Relaxed structures from a DFT study of interstitial H in amorphous Sn-Zn oxide (Sn:Zn = 2:1)

They can include metastable forms and reference structures, such as a clean host or a free molecule. Learned potentials proposed many of the starting structures, and made any amorphous part.

A periodic cell (HO95Sn38Zn19, charge +1), relaxed in r2SCAN:
153
Lattice="12.5189 0 0 0 12.5189 0 0 0 12.5189" pbc="T T T"
Sn 4.608 5.666 0.088
O 8.047 2.929 0.313
Sn 4.703 11.99 0.315
O 3.241 0.91 0.535
O 11.114 3.964 0.481
O 8.23 0.319 0.585
O 11.198 0.137 0.708
Sn 7.94 10.798 0.688
O 8.73 5.782 0.76
O 1.465 8.787 0.842
Sn 11.619 2.06 1.04
O 3.119 6.652 1.247
O 7.593 8.384 1.188
Zn 4.992 2.121 1.287
Sn 1.832 12.304 1.621
Zn 12.221 5.232 1.709
Sn 3.475 8.763 1.672
O 3.52 10.876 1.712
O 5.678 5.778 1.79
Zn 9.474 8.732 1.889
O 5.547 0.159 2.041
O 0.792 1.538 2.049
Sn 8.233 1.787 2.036
Zn 11.079 11.53 2.31
O 10.128 2.11 2.384
O 0.567 11.064 2.444
O 6.545 2.741 2.494
O 8.764 10.833 2.489
O 3.9 3.073 2.583
Zn 9.175 5.49 2.64
O 12.388 7.052 2.646
Sn 0.465 9 2.635
O 11.031 9.536 2.623
O 1.199 4.311 2.712
Sn 6.836 7.257 2.695
O 5.136 8.521 2.827
Zn 2.366 5.859 3.098
Sn 5.45 4.263 3.2
O 10.864 4.931 3.197
Sn 2.075 2.573 3.27
O 8.916 7.369 3.273
O 2.364 8.529 3.343
O 2.792 0.537 3.359
O 7.172 5.303 3.72
Sn 4.597 12.082 3.656
O 7.896 0.813 3.777
O 3.951 5.292 4.125
O 6.391 10.773 4.281
Sn 11.891 6.105 4.411
Sn 8.365 11.371 4.386
O 10.559 11.852 4.39
O 6.837 7.843 4.666
O 0.325 9.303 4.705
Zn 10.992 9.743 4.71
O 0.174 1.646 4.833
O 1.344 6.346 4.817
Sn 5.296 9.122 4.879
O 3.925 10.695 4.966
O 5.729 3.457 5.148
O 5.227 0.621 5.218
O 2.323 3.239 5.181
O 9.122 9.684 5.258
Sn 6.945 1.619 5.433
O 10.878 7.58 5.41
Sn 8.794 7.673 5.377
Sn 1.837 8.189 5.465
O 3.84 7.856 5.584
O 8.968 5.661 5.666
Sn 7.151 4.897 5.834
Sn 11.44 0.399 5.871
O 11.788 4.645 5.851
O 8.289 3.091 6.007
Sn 3.87 4.488 5.993
O 8.08 12.435 6.098
Sn 0.503 3.093 6.158
O 5.471 5.874 6.239
Zn 2.203 11.45 6.389
Zn 10.031 4.157 6.481
Zn 5.12 11.586 6.598
O 2.229 9.593 6.843
O 0.43 12.062 6.863
O 5.832 8.952 6.964
O 11.338 2.123 7.057
Zn 11.488 7.944 7.226
O 6.408 1.733 7.365
O 0.978 7.323 7.352
Sn 4.596 7.323 7.413
O 8.468 7.571 7.398
O 10.412 11.877 7.39
O 3.876 3.206 7.531
O 3.534 12.232 7.474
O 1.329 4.039 7.631
O 3.299 5.762 7.569
Zn 4.39 1.403 7.726
O 7.102 4.729 7.891
O 6.421 11.437 8.012
O 12.161 9.453 8.126
Sn 8.42 11.974 8.056
Zn 0.283 5.563 8.247
Sn 7.735 2.904 8.275
O 11.058 6.406 8.268
O 9.571 3.934 8.432
O 8.991 1.331 8.548
Sn 7.318 8.722 8.538
Sn 1.557 8.848 8.6
Sn 11.997 11.379 8.626
O 8.731 10.138 8.779
O 3.557 8.347 8.926
H 2.302 11.492 8.85
Sn 2.85 4.253 9.016
O 5.913 7.164 9.013
Sn 10.783 2.174 9.152
Sn 9.495 5.989 9.337
O 1.606 10.943 9.286
O 4.938 0.952 9.548
O 12.105 3.544 9.465
Zn 6.359 5.343 9.623
O 11.906 0.591 9.704
O 4.712 4.426 9.879
Sn 5.707 11.639 9.899
O 1.385 5.347 9.982
O 6.053 9.577 9.96
O 6.943 2.751 10.155
O 8.685 7.8 10.168
O 2.867 2.614 10.332
O 7.634 12.27 10.276
O 11.258 10.651 10.363
Zn 9.701 9.567 10.497
O 8.069 5.227 10.573
Sn 4.758 8.125 10.599
O 1.343 8.635 10.614
Sn 4.897 2.582 10.733
O 10.653 5.395 10.921
O 9.712 2.381 10.967
O 4.018 11.395 11.013
O 3.463 6.488 11.125
Sn 12.488 4.372 11.2
Zn 2.2 10.431 11.262
Sn 7.88 1.428 11.396
Zn 1.916 1.382 11.507
Zn 11.833 11.985 11.564
O 5.959 6.907 11.731
O 0.423 2.522 12.023
Sn 9.289 4.313 12.028
Zn 7.916 7.192 12.047
Sn 1.803 7.264 12.008
O 5.776 1.224 12.08
O 3.72 8.941 12.146
O 1.285 11.978 12.118
O 9.411 9.805 12.415
O 6.189 10.749 12.41
O 4.78 3.711 12.482
O 0.56 5.808 12.512

A periodic cell (HO95Sn38Zn19, charge +1), relaxed in HSE06:
153
Lattice="12.5189 0 0 0 12.5189 0 0 0 12.5189" pbc="T T T"
Sn 4.606 5.671 0.092
O 8.072 2.941 0.315
Sn 4.702 11.998 0.33
O 3.245 0.906 0.543
O 11.131 3.955 0.469
O 8.244 0.374 0.605
O 11.223 0.164 0.727
O 8.772 5.768 0.691
Sn 7.949 10.894 0.671
O 1.473 8.785 0.847
Sn 11.652 2.075 1.061
O 3.132 6.668 1.242
O 7.571 8.294 1.213
Zn 5.036 2.142 1.273
Sn 1.855 12.307 1.629
Zn 12.299 5.242 1.696
Sn 3.48 8.77 1.674
O 3.515 10.87 1.683
O 5.665 5.759 1.787
Zn 9.411 8.802 1.921
O 5.536 0.154 2.054
O 0.814 1.543 2.074
Sn 8.261 1.833 2.056
Zn 11.15 11.564 2.342
O 10.151 2.13 2.382
O 6.575 2.773 2.49
Zn 9.36 5.629 2.488
O 8.696 10.806 2.488
O 0.606 11.064 2.455
O 3.937 3.067 2.579
Sn 0.466 9.003 2.629
O 11.039 9.568 2.596
O 1.267 4.311 2.663
O 12.383 7.07 2.651
Sn 6.82 7.223 2.724
O 5.122 8.505 2.839
Zn 2.382 5.877 3.111
Sn 2.121 2.587 3.246
Sn 5.452 4.265 3.214
O 10.929 4.942 3.184
O 8.92 7.365 3.287
O 2.358 8.53 3.333
O 2.82 0.547 3.35
Sn 4.613 12.097 3.678
O 7.905 0.828 3.78
O 7.083 5.35 3.771
O 3.939 5.259 4.139
O 6.388 10.784 4.309
Sn 11.897 6.127 4.418
Sn 8.354 11.376 4.383
O 10.548 11.864 4.404
O 6.843 7.877 4.663
O 0.316 9.283 4.691
Zn 10.984 9.747 4.678
O 1.334 6.369 4.816
O 0.144 1.604 4.874
Sn 5.291 9.123 4.871
O 3.935 10.69 4.943
O 5.247 0.621 5.229
O 2.289 3.236 5.154
O 5.723 3.446 5.152
O 9.119 9.684 5.215
Sn 6.955 1.62 5.443
O 10.869 7.569 5.417
Sn 8.786 7.679 5.373
Sn 1.833 8.202 5.457
O 3.829 7.87 5.586
O 8.927 5.678 5.684
O 11.78 4.631 5.82
Sn 7.129 4.892 5.839
Sn 11.418 0.385 5.905
O 8.274 3.098 5.997
Sn 3.863 4.468 5.99
Sn 0.476 3.078 6.142
O 8.078 12.43 6.096
O 5.452 5.859 6.253
Zn 2.174 11.462 6.434
Zn 10.015 4.201 6.486
Zn 5.117 11.559 6.606
O 2.201 9.593 6.841
O 0.388 12.031 6.895
O 5.803 8.954 6.963
O 11.327 2.101 7.072
Zn 11.478 7.933 7.242
O 6.422 1.74 7.368
O 0.975 7.33 7.356
Sn 4.578 7.308 7.401
O 8.464 7.641 7.373
O 10.39 11.857 7.408
O 3.837 3.175 7.499
O 3.285 5.734 7.549
O 3.538 12.225 7.47
O 1.3 3.997 7.623
Zn 4.411 1.39 7.738
O 7.101 4.715 7.883
O 6.42 11.455 8.037
Sn 8.408 11.973 8.048
Zn 0.304 5.562 8.236
O 11.041 6.367 8.247
O 12.155 9.439 8.158
Sn 7.741 2.905 8.279
O 9.57 3.914 8.429
Sn 7.291 8.727 8.525
O 8.969 1.315 8.561
Sn 1.553 8.844 8.6
Sn 11.967 11.358 8.647
O 8.679 10.154 8.808
O 3.544 8.314 8.914
H 2.292 11.483 8.864
Sn 2.841 4.216 8.988
O 5.903 7.168 8.99
Sn 10.768 2.162 9.143
O 1.602 10.931 9.291
Sn 9.519 5.984 9.366
O 12.094 3.5 9.501
O 4.951 0.944 9.565
Zn 6.357 5.343 9.612
O 11.865 0.571 9.703
O 4.705 4.4 9.829
Sn 5.72 11.639 9.923
O 1.396 5.295 9.958
O 6.026 9.568 9.954
O 6.935 2.749 10.149
O 8.69 7.777 10.152
O 2.879 2.595 10.312
O 7.618 12.277 10.337
O 11.247 10.644 10.385
O 8.095 5.193 10.544
Zn 9.676 9.568 10.507
Sn 4.746 8.104 10.582
O 1.365 8.624 10.61
Sn 4.896 2.587 10.72
O 9.687 2.383 10.948
O 10.682 5.379 10.915
O 4.042 11.395 11.033
O 3.456 6.477 11.134
Sn 12.513 4.361 11.195
Zn 2.208 10.44 11.262
Sn 7.863 1.454 11.404
Zn 1.935 1.392 11.522
Zn 11.842 11.993 11.574
O 5.948 6.869 11.686
Sn 9.316 4.285 11.993
Sn 1.826 7.282 12.018
O 5.771 1.244 12.088
O 0.458 2.542 12.057
Zn 7.899 7.188 12.055
O 3.729 8.911 12.145
O 1.293 11.98 12.138
O 4.764 3.727 12.45
O 9.341 9.808 12.421
O 6.195 10.773 12.441
O 0.58 5.822 12.475

A periodic cell (HO95Sn38Zn19, charge +1), relaxed in r2SCAN:
153
Lattice="12.5189 0 0 0 12.5189 0 0 0 12.5189" pbc="T T T"
O 0.589 5.781 0.03
O 9.421 9.832 0.016
Sn 4.602 5.699 0.113
O 6.057 10.548 0.09
Sn 4.717 11.99 0.218
O 7.955 2.844 0.299
O 3.246 0.926 0.497
O 11.083 3.949 0.544
O 8.156 0.227 0.553
Sn 7.85 10.709 0.744
O 11.169 0.136 0.793
O 8.671 5.672 0.835
O 1.438 8.776 0.881
Sn 11.573 2.062 1.083
O 7.615 8.316 1.179
Zn 4.934 2.133 1.252
O 3.124 6.692 1.301
Sn 3.462 8.823 1.625
O 3.487 10.927 1.625
Sn 1.826 12.331 1.567
Zn 12.192 5.26 1.716
O 5.681 5.758 1.807
Zn 9.484 8.757 1.937
O 5.556 0.152 1.999
Sn 8.153 1.704 2.003
O 0.76 1.55 2.062
O 10.028 2.102 2.378
Zn 11.167 11.603 2.427
O 6.498 2.691 2.524
O 0.603 11.101 2.475
O 3.867 3.091 2.569
O 12.34 7.107 2.646
O 8.53 10.69 2.607
O 1.177 4.334 2.706
Zn 9.15 5.426 2.705
Sn 6.855 7.221 2.676
Sn 0.446 9.042 2.655
O 11.014 9.619 2.682
O 5.139 8.525 2.784
Zn 2.384 5.833 3.083
Sn 5.443 4.24 3.208
O 10.874 4.937 3.217
O 2.769 0.589 3.315
Sn 2.036 2.599 3.267
O 8.919 7.353 3.296
O 2.392 8.791 3.367
Sn 4.544 12.192 3.592
O 7.177 5.262 3.746
O 7.831 0.757 3.778
O 3.956 5.289 4.12
H 3.014 10.091 4.066
Sn 11.882 6.139 4.406
Sn 8.376 11.381 4.461
O 10.591 11.861 4.458
O 6.809 7.824 4.634
O 3.76 10.57 4.556
O 6.285 10.798 4.62
O 0.289 9.276 4.732
O 1.344 6.394 4.76
Sn 5.222 9.02 4.823
Zn 10.976 9.753 4.764
O 0.17 1.627 4.861
O 5.17 0.65 5.209
O 2.273 3.271 5.171
O 5.684 3.44 5.164
O 9.112 9.704 5.314
Sn 6.952 1.637 5.425
O 10.837 7.571 5.436
Sn 8.75 7.706 5.383
O 3.751 7.816 5.564
Sn 1.749 8.184 5.568
O 8.914 5.713 5.734
O 11.806 4.697 5.873
Sn 7.128 4.877 5.859
Sn 11.546 0.351 5.973
O 8.228 3.091 6.04
Sn 3.84 4.475 5.979
O 8.11 12.46 6.149
Sn 0.454 3.093 6.175
O 5.443 5.869 6.25
Zn 5.586 11.529 6.389
Zn 10.129 4.631 6.807
O 5.669 8.957 6.886
O 2.222 9.571 6.917
O 11.415 2.067 7.145
O 0.528 12.103 7.061
Zn 11.354 7.918 7.282
O 6.438 1.623 7.38
O 0.884 7.294 7.368
Sn 4.535 7.302 7.424
O 8.358 7.751 7.375
Zn 2.328 11.449 7.419
O 10.477 11.821 7.442
O 3.815 3.159 7.494
O 3.243 5.737 7.539
Zn 4.467 1.409 7.637
O 1.297 4.018 7.653
O 4.158 11.925 7.676
O 7.075 4.698 7.904
O 6.667 11.141 7.926
O 10.901 6.246 8.159
O 12.048 9.389 8.169
Sn 8.534 11.939 8.155
Sn 7.752 2.878 8.256
Zn 0.257 5.548 8.267
Sn 7.179 8.981 8.397
O 9.549 3.911 8.528
O 9.02 1.315 8.589
Sn 1.464 8.806 8.662
Sn 12.031 11.321 8.755
O 8.802 10.098 8.932
Sn 2.82 4.256 9.011
O 5.922 7.235 8.986
O 3.476 8.25 8.953
Sn 10.797 2.157 9.203
O 1.533 10.841 9.239
O 4.795 1.074 9.52
O 12.087 3.56 9.5
Sn 9.508 5.999 9.527
Sn 5.414 11.689 9.526
Zn 6.366 5.399 9.598
O 11.852 0.561 9.813
O 4.704 4.461 9.815
O 5.9 9.661 9.887
O 1.351 5.372 9.974
O 6.925 2.742 10.126
O 7.409 12.298 10.141
O 2.827 2.709 10.397
O 8.856 7.726 10.383
O 11.265 10.607 10.478
O 8.033 5.191 10.649
Sn 4.739 8.13 10.585
Zn 9.74 9.488 10.617
Sn 4.886 2.653 10.727
O 1.228 8.576 10.651
O 3.979 11.414 10.946
O 9.681 2.336 11.015
O 10.662 5.349 11.026
Zn 2.136 10.525 11.118
Sn 12.509 4.361 11.237
O 3.44 6.458 11.161
Sn 7.805 1.36 11.348
Zn 1.885 1.403 11.486
Zn 11.765 11.99 11.642
O 5.945 6.927 11.73
Sn 1.793 7.276 12.032
O 5.736 1.233 12.056
O 0.387 2.515 12.052
Sn 9.249 4.222 12.091
Zn 7.933 7.115 12.091
O 3.638 8.922 12.099
O 1.247 12.022 12.1
O 4.798 3.748 12.476

A periodic cell (HO95Sn38Zn19, charge +1), relaxed in HSE06:
153
Lattice="12.5189 0 0 0 12.5189 0 0 0 12.5189" pbc="T T T"
O 0.599 5.784 0.001
O 9.383 9.838 0.035
Sn 4.609 5.713 0.117
O 6.075 10.592 0.086
Sn 4.715 12.003 0.228
O 7.979 2.836 0.302
O 3.251 0.928 0.512
O 8.156 0.252 0.563
O 11.087 3.925 0.559
O 11.194 0.158 0.807
O 8.692 5.646 0.815
Sn 7.849 10.755 0.753
O 1.447 8.767 0.879
Sn 11.597 2.07 1.112
Zn 4.965 2.154 1.234
O 7.594 8.282 1.196
O 3.139 6.704 1.294
Sn 3.463 8.832 1.616
O 3.479 10.926 1.591
Sn 1.841 12.335 1.574
Zn 12.218 5.269 1.707
O 5.677 5.758 1.81
Zn 9.459 8.785 1.946
O 5.546 0.146 2.01
Sn 8.171 1.718 2.013
O 0.78 1.556 2.086
O 10.039 2.095 2.386
Zn 11.2 11.618 2.446
O 6.523 2.712 2.508
O 0.626 11.1 2.473
O 3.9 3.092 2.565
O 8.502 10.7 2.613
O 1.218 4.336 2.665
Zn 9.186 5.465 2.675
O 12.354 7.118 2.651
Sn 6.84 7.218 2.692
Sn 0.456 9.045 2.651
O 11.029 9.629 2.665
O 5.123 8.521 2.786
Zn 2.391 5.847 3.09
Sn 2.076 2.621 3.24
Sn 5.46 4.242 3.212
O 10.898 4.966 3.216
O 2.788 0.603 3.309
O 8.906 7.359 3.306
O 2.394 8.809 3.35
Sn 4.551 12.216 3.605
O 7.834 0.765 3.786
O 7.154 5.282 3.759
H 3.024 10.104 4.037
O 3.956 5.262 4.121
Sn 11.882 6.163 4.41
O 3.768 10.579 4.523
Sn 8.364 11.383 4.467
O 10.585 11.863 4.486
O 6.796 7.84 4.628
O 6.278 10.797 4.631
O 0.287 9.252 4.722
Zn 10.973 9.759 4.737
O 1.333 6.413 4.761
Sn 5.211 9.026 4.811
O 0.14 1.595 4.901
O 2.244 3.273 5.144
O 5.189 0.654 5.212
O 5.69 3.434 5.156
O 9.107 9.7 5.273
Sn 6.968 1.633 5.437
O 10.823 7.562 5.445
Sn 8.734 7.715 5.379
O 3.738 7.83 5.56
Sn 1.742 8.19 5.576
O 8.878 5.734 5.759
O 11.802 4.697 5.86
Sn 7.115 4.869 5.862
Sn 11.526 0.34 6.009
O 8.22 3.096 6.032
Sn 3.837 4.459 5.965
Sn 0.428 3.086 6.158
O 5.431 5.856 6.249
O 8.101 12.447 6.156
Zn 5.568 11.527 6.397
Zn 10.118 4.649 6.803
O 5.631 8.963 6.873
O 2.201 9.566 6.924
O 0.496 12.077 7.086
O 11.402 2.056 7.156
O 8.33 7.822 7.348
Zn 11.345 7.908 7.295
O 6.451 1.637 7.378
O 0.883 7.3 7.369
Sn 4.521 7.286 7.408
Zn 2.312 11.444 7.439
O 3.789 3.14 7.459
O 3.236 5.712 7.51
O 10.456 11.807 7.469
Zn 4.486 1.409 7.643
O 1.28 3.978 7.643
O 4.147 11.93 7.692
O 7.066 4.679 7.894
O 6.653 11.155 7.936
O 10.9 6.232 8.175
O 12.043 9.374 8.195
Sn 8.52 11.937 8.172
Sn 7.76 2.881 8.263
Zn 0.281 5.54 8.251
Sn 7.13 9.012 8.363
O 9.552 3.899 8.523
O 9.009 1.309 8.584
Sn 1.457 8.802 8.667
Sn 12.013 11.304 8.772
O 3.463 8.213 8.938
Sn 2.82 4.224 8.981
O 5.911 7.243 8.961
O 8.745 10.102 8.963
Sn 10.785 2.148 9.198
O 1.518 10.825 9.251
O 4.818 1.078 9.524
O 12.082 3.524 9.525
Sn 5.41 11.697 9.538
Zn 6.375 5.404 9.588
Sn 9.553 5.98 9.571
O 11.823 0.548 9.806
O 4.702 4.446 9.772
O 5.854 9.658 9.86
O 1.369 5.322 9.954
O 6.924 2.74 10.124
O 7.395 12.312 10.15
O 2.846 2.695 10.376
O 8.93 7.685 10.431
O 11.256 10.61 10.494
O 8.065 5.163 10.634
Sn 4.726 8.11 10.564
O 1.25 8.553 10.647
Zn 9.732 9.482 10.632
Sn 4.892 2.665 10.714
O 9.658 2.329 10.998
O 10.694 5.307 11.044
O 3.99 11.433 10.959
Zn 2.141 10.542 11.12
Sn 0.021 4.341 11.231
O 3.439 6.455 11.173
Sn 7.794 1.37 11.352
Zn 1.906 1.419 11.506
Zn 11.774 12.007 11.644
O 5.943 6.902 11.69
Sn 1.807 7.278 12.04
O 5.73 1.248 12.056
O 0.414 2.532 12.085
Sn 9.27 4.197 12.088
Zn 7.939 7.101 12.106
O 3.663 8.905 12.097
O 1.256 12.031 12.118
O 4.793 3.771 12.449

A periodic cell (HO95Sn38Zn19, charge -1), relaxed in r2SCAN:
153
Lattice="12.5189 0 0 0 12.5189 0 0 0 12.5189" pbc="T T T"
O 9.45 9.833 0.008
Sn 4.581 5.705 0.111
O 0.649 5.774 0.053
O 6.121 10.513 0.079
O 7.96 2.861 0.3
Sn 4.766 11.927 0.29
O 8.152 0.239 0.539
O 11.106 3.945 0.542
O 3.328 0.802 0.564
O 8.738 5.669 0.812
Sn 7.898 10.727 0.761
O 11.12 0.087 0.851
O 1.443 8.748 0.881
Sn 11.591 2.022 1.036
O 7.64 8.295 1.191
Zn 4.875 2.067 1.266
O 3.148 6.646 1.31
Sn 1.83 12.331 1.545
Zn 12.219 5.246 1.72
Sn 3.448 8.782 1.659
O 3.541 10.862 1.742
O 5.719 5.747 1.784
Sn 8.154 1.706 2.001
Zn 9.501 8.753 1.954
O 5.61 0.069 2.072
O 0.732 1.532 2.095
O 10.032 2.132 2.324
O 6.476 2.666 2.498
O 0.649 11.086 2.535
Zn 11.223 11.607 2.509
O 3.855 3.101 2.558
O 12.315 7.098 2.646
O 8.609 10.712 2.602
O 1.185 4.355 2.748
Zn 9.171 5.433 2.694
Sn 6.849 7.218 2.694
Sn 0.475 9.025 2.657
O 11.041 9.603 2.682
O 5.157 8.507 2.784
Zn 2.384 5.904 3.101
Sn 5.448 4.227 3.182
O 10.879 4.928 3.223
O 2.752 0.597 3.329
Sn 2.03 2.597 3.255
O 8.912 7.352 3.305
O 2.366 8.52 3.358
Sn 4.468 12.092 3.597
O 7.185 5.243 3.741
O 7.894 0.784 3.788
O 3.979 5.299 4.109
Sn 11.903 6.132 4.404
Sn 8.387 11.38 4.471
O 10.61 11.859 4.476
O 6.448 10.735 4.64
O 6.789 7.787 4.666
O 0.309 9.289 4.731
O 1.344 6.386 4.807
Sn 5.218 9.053 4.804
Zn 11.001 9.732 4.767
O 3.919 10.624 4.832
O 0.159 1.63 4.878
O 5.191 0.629 5.174
O 2.276 3.266 5.167
O 5.687 3.44 5.15
O 9.154 9.701 5.321
Sn 6.939 1.608 5.432
O 10.834 7.558 5.417
Sn 8.747 7.712 5.387
Sn 1.818 8.235 5.506
O 3.79 7.78 5.564
O 8.913 5.714 5.726
O 11.793 4.682 5.857
Sn 7.128 4.875 5.857
Sn 11.533 0.358 5.988
Sn 3.837 4.483 5.955
O 8.211 3.09 6.06
O 8.18 12.515 6.146
Sn 0.459 3.102 6.174
O 5.441 5.822 6.325
Zn 5.381 11.453 6.327
Zn 10.122 4.626 6.791
O 5.651 8.959 6.895
O 2.246 9.53 6.963
O 11.403 2.078 7.146
O 0.507 12.095 7.06
Zn 11.369 7.925 7.246
O 0.866 7.336 7.322
O 6.409 1.66 7.389
Sn 4.517 7.32 7.435
O 8.353 7.767 7.375
Zn 2.295 11.409 7.388
O 3.797 3.194 7.479
O 3.202 5.774 7.509
O 10.456 11.84 7.462
Zn 4.438 1.439 7.65
O 1.26 4.037 7.662
O 4.096 11.967 7.733
O 7.222 4.776 7.933
O 6.614 11.189 7.857
O 10.895 6.231 8.119
O 12.013 9.405 8.139
Sn 8.495 11.95 8.126
Zn 0.322 5.661 8.195
Sn 7.737 2.897 8.267
Sn 7.137 9.005 8.351
O 9.627 3.867 8.537
O 8.982 1.319 8.583
Sn 1.429 8.783 8.715
Sn 11.996 11.309 8.76
O 8.747 10.109 8.916
Sn 2.842 4.356 8.998
O 5.923 7.25 8.979
O 3.461 8.238 8.995
Sn 10.752 2.15 9.185
O 1.472 10.785 9.241
O 4.743 1.117 9.543
Sn 9.525 5.994 9.505
Sn 5.434 11.736 9.503
Zn 6.4 5.43 9.63
H 2.059 0.646 9.669
O 12.327 3.202 9.661
O 11.847 0.562 9.78
O 4.766 4.473 9.766
O 1.287 5.383 9.915
O 5.9 9.679 9.862
O 6.897 2.755 10.123
O 7.389 12.319 10.117
Zn 1.107 1.708 10.437
O 2.773 2.94 10.413
O 8.892 7.689 10.413
O 0.856 8.151 10.494
O 11.168 10.615 10.454
O 8.085 5.165 10.645
Sn 4.755 8.144 10.593
Zn 9.698 9.452 10.592
Zn 2.236 11.864 10.696
Sn 4.804 2.68 10.756
O 10.717 5.242 10.929
O 9.665 2.323 11.008
O 4.093 11.383 10.969
O 3.43 6.414 11.125
Sn 0.051 4.383 11.258
Sn 7.754 1.383 11.352
O 5.967 6.878 11.688
Zn 11.764 11.64 11.867
Sn 1.799 7.323 11.977
O 5.733 1.233 12.065
O 0.441 2.52 12.094
Sn 9.292 4.195 12.084
Zn 7.938 7.088 12.111
O 3.683 8.795 12.153
O 1.131 11.824 12.256
O 4.801 3.753 12.494

A periodic cell (HO95Sn38Zn19, charge -1), relaxed in HSE06:
153
Lattice="12.5189 0 0 0 12.5189 0 0 0 12.5189" pbc="T T T"
O 0.658 5.775 0.029
O 9.405 9.842 0.026
Sn 4.587 5.717 0.112
O 6.139 10.553 0.093
O 7.982 2.859 0.3
Sn 4.765 11.936 0.305
O 8.155 0.274 0.55
O 3.334 0.798 0.587
O 11.104 3.929 0.552
O 8.758 5.649 0.779
Sn 7.9 10.788 0.771
O 11.145 0.11 0.869
O 1.452 8.737 0.88
Sn 11.613 2.034 1.062
Zn 4.899 2.086 1.248
O 7.62 8.253 1.216
O 3.161 6.657 1.301
Sn 1.844 12.332 1.557
Zn 12.251 5.251 1.715
Sn 3.45 8.787 1.653
O 3.544 10.858 1.727
O 5.712 5.743 1.786
Sn 8.173 1.73 2.013
Zn 9.468 8.786 1.968
O 5.601 0.069 2.084
O 0.755 1.542 2.107
O 10.044 2.132 2.332
O 6.502 2.69 2.487
O 0.673 11.082 2.539
Zn 11.259 11.625 2.532
O 3.884 3.096 2.559
Zn 9.239 5.496 2.634
Sn 0.479 9.024 2.649
O 8.584 10.718 2.608
O 1.226 4.353 2.71
O 12.319 7.107 2.651
Sn 6.833 7.205 2.715
O 11.052 9.615 2.66
O 5.14 8.496 2.793
Zn 2.391 5.916 3.102
Sn 2.064 2.615 3.236
Sn 5.457 4.229 3.188
O 10.909 4.947 3.227
O 2.764 0.608 3.332
O 8.904 7.352 3.318
O 2.363 8.527 3.346
Sn 4.47 12.115 3.606
O 7.898 0.789 3.792
O 7.143 5.271 3.762
O 3.973 5.274 4.11
Sn 11.901 6.156 4.41
Sn 8.378 11.379 4.478
O 10.61 11.861 4.501
O 6.784 7.811 4.661
O 0.303 9.262 4.717
Zn 10.998 9.737 4.737
O 6.453 10.729 4.66
O 1.332 6.402 4.803
Sn 5.213 9.06 4.797
O 3.935 10.636 4.813
O 0.134 1.604 4.91
O 2.248 3.271 5.144
O 5.685 3.434 5.144
O 5.212 0.629 5.173
O 9.153 9.695 5.282
Sn 6.955 1.603 5.438
O 10.819 7.548 5.428
Sn 8.731 7.719 5.387
Sn 1.813 8.239 5.501
O 3.78 7.797 5.562
O 11.787 4.687 5.849
O 8.873 5.733 5.753
Sn 3.835 4.469 5.944
Sn 7.111 4.864 5.857
Sn 11.523 0.347 6.02
O 8.2 3.091 6.042
Sn 0.433 3.098 6.156
O 8.175 12.501 6.151
O 5.428 5.816 6.315
Zn 5.374 11.451 6.332
Zn 10.109 4.648 6.792
O 5.62 8.964 6.888
O 2.22 9.525 6.959
O 0.485 12.072 7.08
O 11.396 2.066 7.155
O 0.862 7.338 7.32
Zn 11.365 7.919 7.256
O 6.425 1.665 7.384
O 3.776 3.176 7.447
Sn 4.508 7.306 7.419
O 8.33 7.832 7.356
Zn 2.288 11.401 7.41
O 3.2 5.75 7.487
O 10.444 11.827 7.484
O 1.244 4.003 7.65
Zn 4.458 1.437 7.653
O 4.095 11.965 7.747
O 7.192 4.741 7.914
O 6.608 11.198 7.872
O 10.887 6.224 8.136
Sn 8.489 11.947 8.134
Zn 0.34 5.651 8.18
O 12.009 9.394 8.164
Sn 7.746 2.892 8.269
Sn 7.098 9.033 8.33
O 9.623 3.852 8.528
O 8.976 1.31 8.578
Sn 1.423 8.774 8.71
Sn 11.989 11.296 8.775
O 8.701 10.118 8.943
Sn 2.839 4.325 8.967
O 5.912 7.254 8.957
O 3.452 8.209 8.976
Sn 10.744 2.143 9.179
O 1.463 10.764 9.249
O 4.764 1.121 9.544
Sn 5.435 11.743 9.515
Zn 6.402 5.426 9.609
Sn 9.568 5.995 9.551
H 2.058 0.623 9.688
O 12.312 3.182 9.679
O 4.756 4.463 9.734
O 11.829 0.555 9.769
O 5.863 9.674 9.845
O 1.302 5.343 9.898
O 6.894 2.756 10.116
O 7.378 12.335 10.13
Zn 1.099 1.703 10.439
O 2.784 2.923 10.383
O 8.949 7.667 10.456
O 0.89 8.127 10.486
O 11.166 10.623 10.471
O 8.113 5.146 10.619
Sn 4.741 8.123 10.573
Zn 9.685 9.465 10.607
Sn 4.802 2.691 10.74
Zn 2.24 11.826 10.714
O 10.745 5.209 10.941
O 9.642 2.321 10.986
O 4.112 11.404 10.986
O 3.431 6.416 11.136
Sn 0.078 4.371 11.252
Sn 7.739 1.399 11.354
O 5.961 6.862 11.659
Zn 11.776 11.66 11.874
Sn 1.813 7.322 11.983
O 5.727 1.25 12.064
O 0.447 2.533 12.108
Sn 9.309 4.173 12.07
Zn 7.935 7.085 12.124
O 3.703 8.778 12.151
O 1.141 11.827 12.28
O 4.786 3.772 12.466
